Calculated properties

formula  case  method  d_min(C-W) [Å]  Q_Bader of solute C [e]  expansion normal to the boundary relative to the clean boundary [Å]
C at the Σ3 (112)[1-10] symmetric tilt grain boundary (coherent twin) in bcc W  interstitial, 8.13 solute atoms per nm²  r²SCAN  2.08  -1.68  0.36